Calculated properties

## α-gallium nitride, O–vacancy complex (O_N–v_N), charge +1, spin 1/2, about Cs symmetry, nucleus: Ga with 2 N at 1.96 Å and 1 O at 2.10 Å, with the most spin
r2SCAN on HSE06 geometries results
remark: the isotropic part lacks core polarization; in a test radical the isotropic part was over 25% off the all-electron value
A_iso(⁶⁹Ga): 1813 MHz
⁶⁹Ga anisotropic hyperfine parameter b (A∥ = a + 2b): 41.8 MHz

## ferroelectric LiTaO3 (R3c), Sc on Ta's site, with the pure elements as reservoirs
rev-vdW-DF2 with HSE06 band edges results
remark: not checked against measurements
ΔHf (EF = E_VBM + Eg/2): 1.02 eV
preferred defect charge q with the electron chemical potential at mid-gap: -2 e

## polar orthorhombic (Pca21) HfO2 with Y on 12.5% of the cation sites and compensating vacancies on 3.12% of the O sites, (001) film at -2% biaxial strain, one quasi-random Hf28Y4O62 cell, single domain, axis 1 the long one and 3 along the polarization as counted from fluorite
r2SCAN meta-GGA results
remark: not checked against measurements
elastic constant C11: 392 GPa
elastic constant C22: 401 GPa
elastic constant C33: 424 GPa
elastic constant C23: 152 GPa
elastic constant C13: 132 GPa
elastic constant C12: 188 GPa

## the reaction Hf(N(CH3)2)(NH2)(Cp)* → Hf(N(CH3)2)(Cp)* + NH2* on Hf/N-terminated HfN(100)
r2SCAN+rVV10//rev-vdW-DF2 results
remark: this method puts whole depositions too far uphill
surface reaction energy ΔE, each adsorbate in its own cell: 0.44 eV

## 2D heterojunction of monolayer WS2 and polar α-In2Se3-structured monolayer Al2Se3, 2×2 on √3×√3 cells at 30° twist, polar layer strained to fit, change on reversing P from away from WS2 to toward it
optB86b-vdW results
remark: not checked against measurements; sensitive to the choice of valence shells
total-energy change per area, ΔE_tot/A: 0.29 meV Å⁻²

## oxygen interstitial close to the amorphous Al2O3/amorphous InGaZn4O7 interface, 0.7 Å into the amorphous Al2O3 from interface 1, bonded to 1 Al + 3 Zn at charge +1, bonded to 1 Al + 1 Ga + 1 Zn at charge -2, Fermi level at the VBM of amorphous InGaZn4O7, against O2 molecules
HISS results
remark: one site in one model; not converged with the cell's size; not checked against measurements
defect formation energy E_f for q = -2: 4.67 eV

## B substituting for Si at the tetragonal MoSi2(110)/N-terminated TiN(111) coincidence interface, Γ = 1/0.71 atoms/nm², 4:9 interface supercell, twisted by 0.1°, TiN lattice strained 0.9% and 0.6%
DFT (PBEsol) results
remark: the same calculation in r2SCAN missed its lab check; an idealized interface, with no sites tried inside the TiN; the fracture surfaces are metastable
Rice-Wang change in cleavage work per impurity atom (negative when embrittling), impurity left on the TiN side of the cleaved interface: -2.03 eV

## OH-covered monoclinic HfO2(-111) (2.3 terminal OH nm⁻², 2.3 bridging OH nm⁻²), band of the O-H stretch of hydrogen-bonded OH bonded to two Hf (the higher in wavenumber of 2 such; one mode per cell) at the reacting site before the step O-H* + O-MoO2Cl* → (O)2MoO2* + HCl (earlier: MoO2Cl2 binds at O-H and loses Cl as HCl), A_cell = 1.3 nm²
rev-vdW-DF2 results
remark: such values missed their lab check in r2SCAN+rVV10; other bonds also changed, which the equation doesn't show
harmonic frequency: 3524 cm⁻¹

## bare Mo(110), band of the in-plane vibration of H bonded to three Mo (mixed with the up-and-down vibration of H bonded to three Mo; the higher in wavenumber of 2 such; one mode per cell) at the reacting site after the step aniline → NHPh* + H* (aniline dissociates at a bond to H), 1.1 nm² cell
DFT (PBEsol) results
remark: not checked against measurements; the product may have lower forms
IR band intensity per simulation cell (electric field along the surface normal): 0.1 km/mol

## amorphous phase of In-Ga-Zn-O with 1:1:4 cation stoichiometry, In atom (bonded to 6 O at 2.09 to 2.52 Å), defect-free, melt-quenched sample 6
LAK on r2SCAN geometries results
remark: such values missed their lab check, which had only other elements; a learned potential made the glass; the sign means little, as η is near 1
nuclear quadrupole interaction constant C_Q(¹¹⁵In): 249 MHz

## Si(110) terminated with 1 ML H (one per top Si atom) and loaded with 3.2 HCl/nm², A = 1.25 nm² per surface cell
r2SCAN+rVV10 results
remark: a rebuilt layer, which a real surface needn't reach
⟨q_Bader⟩ before modification, surface Si sites taking up 1 added H: 0.16 e
average Bader charge on surface Si atoms with 1 added H, after surface modification: 0.84 e

## polar orthorhombic (Pca21) Hf0.5Zr0.5O2 with La on 12.5% of the cation sites and Mo on 6.25% of the cation sites, stress-free, one quasi-random Hf13Zr13La4Mo2O64 cell, uniform polarization reversal through the tetragonal structure
r2SCAN+rVV10 results
remark: not checked against measurements; probably an upper bound
energy barrier to polarisation reversal, ΔEb: 12.0 meV per formula unit

## indium gallium oxide (amorphous, 2 In per 1 Ga), O atom (bonded to 4 In; to 3 In without the defect; 3.35 Å from the defect) at an O vacancy (charge +2; the missing O was bonded to 2 In and 1 Ga; nearest metals Ga at 2.0 Å, In at 2.3 Å, In at 2.5 Å, Ga at 2.7 Å and In at 3.0 Å)
r2SCAN meta-GGA results
remark: such values missed their lab check; a learned potential made the glass
¹⁷O QCC (C_Q): 3.11 MHz
asymmetry parameter η of the electric field gradient tensor: 0.47

## silicon carbide (F-43m), O_i at the 90° C-core Shockley partial, Burgers vector 1/6⟨112⟩, line along ⟨110⟩, glide plane (111), core structure: glide set, with the double-period reconstruction, one defect per 12.3 Å of line
r2SCAN meta-GGA results
remark: this method missed its lab check in Si; the core shifts or is rebuilt, so it depends on the defects' spacing
defect–dislocation binding energy at EF = EV + 0.52 eV, positive for attraction: 5.16 eV
defect–dislocation binding energy at EF = EV + 1.72 eV, positive for attraction: 3.37 eV

## β-Si3N4(0001) with 6.0 NH2 and 6.0 NH per nm², band of the Si-N stretch of NH2 bonded to Si (2 modes per cell) at the reacting site after the step N-H* + Si(nPr)(OMe)3 → N-Si(nPr)(OMe)2* + MeOH, 1.5 nm² cell
rev-vdW-DF2 results
remark: the product may have lower forms
mean internuclear distance r of the bonds taking part in the stretch: 1.738 Å

## rutile GeO2 (P42/mnm) with Cl on 1.04% of the O sites (7.5×10²⁰ cm⁻³), periodic array of neutral dopants, at the undoped r2SCAN lattice, no spin-orbit coupling
TASK on r2SCAN geometries results
remark: the same calculation in HSE06 missed its lab check
calculated doping-induced band gap change between the host-like band edges: -0.022 eV

## a-Al2O3 functionalized with OH at 7.2 groups/nm², C atom (bonded to 3 H and C; one of 6 alike) of intact adsorbed Mo(NtBu)2(NMe2)2, adsorbed at a surface density of 0.45 × 10¹⁴ per cm²
PBEsol ΔSCF on r2SCAN+rVV10 geometries results
remark: not checked against measurements; one small patch, and a learned potential made the glass; the surface is metastable, as it has a lower form; at best metastable, as a reacted form is lower; a bond of the surface opens
core-level C 1s binding-energy shift (relative to C bonded to 3 H and C in gaseous Mo(NtBu)2(NMe2)2): 0.29 eV

## gas-phase ligand-exchange reaction SiH2I2 + AlI3 → SiHI3 + AlHI2
transition-state theory with Eckart tunneling on PBE0-D3(BJ)//ωB97X-D3(BJ) results
remark: not checked against measurements
log10 k_HPL at 100 °C (k in cm³/molecule/s): -23.5
log10 k_HPL at 200 °C (k in cm³/molecule/s): -22.0
log10 k_HPL at 300 °C (k in cm³/molecule/s): -21.0
log10 k_HPL at 400 °C (k in cm³/molecule/s): -20.3

## reaction Ir(C2H4)2(Cp)* → Ir(C2H4)(Cp)* + C2H4* on Ir(111) precovered with 5.0 O per nm², lateral cell area: 1.61 nm²
rev-vdW-DF2 results
remark: this method missed its lab check on clean surfaces' barriers
Ea from the adsorbed reactant: 1.35 eV

## gaseous VCl3(OtBu), name: (tert-butoxo)trichlorovanadium
binary-encounter-Bethe (BEB) theory on G0W0 levels//ωB97X-D3(BJ) results
remark: not checked against measurements
electron-impact total ionization cross section (TICS) at 10 eV: 0.0283 Å²
electron-impact total ionization cross section (TICS) at 12 eV: 0.345 Å²
electron-impact total ionization cross section (TICS) at 15 eV: 3.10 Å²
electron-impact total ionization cross section (TICS) at 20 eV: 9.15 Å²
electron-impact total ionization cross section (TICS) at 30 eV: 17.7 Å²
electron-impact total ionization cross section (TICS) at 50 eV: 24.7 Å²

## unpassivated clean GaAs(110) surface, reaction AsH3(g) → AsH2* + H* (dissociative adsorption; AsH2 goes to the Al atom and H to the As atom) at two bonded surface atoms (bare Al and bare As), lateral cell area of 1.35 nm²
r2SCAN+rVV10 results
transition-state Bader charge of the reacting Al atom: 2.06 e
transition-state Bader charge of the reacting H atom: -0.32 e

## MgF2 (110) surface, reaction Mg* + 2 F* + 2 Htfac(g) → Mg vacancy + Mg(tfac)2(g) + 2 HF(g) (tfac = trifluoroacetylacetonate) at a top Mg atom (originally bonded to 5 F), A = 1.58 nm² per surface cell
HSE06-D3(BJ)//r2SCAN+rVV10 results
remark: r2SCAN+rVV10 missed its lab check on which materials etch
ΔE_overall per atom removed: 4.21 eV

## Ag atom inserted into amorphous Si4O5N2, electron chemical potential at midgap
HSE06 on r2SCAN geometries results
remark: not checked against measurements; a learned potential made the glass
equilibrium charge state: 1 e

## TiAlN2 (I41/amd), He migration by the interstitial mechanism, at the highest saddle for diffusion along [001], He next to 2 Al and 2 Ti and 3 N
r2SCAN meta-GGA results
closest He-Al contact: 1.70 Å
closest He-Ti contact: 1.83 Å
closest He-N contact: 1.83 Å
separation of the helium atom from the closest ideal He-neighboring aluminum lattice site: 1.40 Å
jump length of He: 1.23 Å